Calculated properties

We ran DFT-r2SCAN on an isolated In solute atom in barium niobium oxide BaNb7O9 (space group P4/mmm, tetragonal) (remark: it replaces Ba) and found that its heat of solution at saturation is 1.72 eV and its change of volume is -0.5 Å³ per solute atom.
We ran DFT-r2SCAN on a dilute Al solute in TaB (space group Cmcm) (remark: it replaces Ta) and found that its heat of solution at saturation is 1.10 eV and its change of volume is -2.4 Å³ per solute atom.
When an isolated As solute atom in calcium cobalt germanide CaCo2Ge2 (space group I4/mmm, tetragonal) is calculated with DFT-r2SCAN (remark: it replaces Ge), the heat of solution at saturation is 0.35 eV and the change of volume is -0.7 Å³ per solute atom.
We ran DFT-r2SCAN on an isolated Cu solute atom in barium iridium oxide Ba2Ir3O9 (space group I23, cubic) (remark: it replaces Ir) and found that its heat of solution at saturation is 1.11 eV, its change of volume is -1.5 Å³ per solute atom and its solute moment is 0.6 μB.
We ran r2SCAN+rVV10 on an isolated Si solute atom in NiAs-type scandium monotelluride (space group P63/mmc, hexagonal) (remark: it replaces Te) and found that its heat of solution at saturation is 0.10 eV and its change of volume is -6.0 Å³ per solute atom.
When dilute O at the B position in AlB2-type yttrium diboride (space group P6/mmm, hexagonal) is calculated with DFT-r2SCAN, the heat of solution at saturation is 3.54 eV, the change of volume is 1.8 Å³ per solute atom and the strongest binding with a neighbouring vacancy is 1.36 eV.
We ran DFT-r2SCAN on an isolated P solute atom in C40 niobium digermanide (remark: it replaces Ge) and found that its heat of solution at saturation is 0.93 eV and its change of volume is -2.9 Å³ per solute atom.
We ran DFT-r2SCAN on an isolated Sb solute atom in ruthenium silicide Ru2Si (space group Pnma, orthorhombic) (remark: it replaces Si) and found that its heat of solution at saturation is 1.12 eV and its change of volume is 8.4 Å³ per solute atom.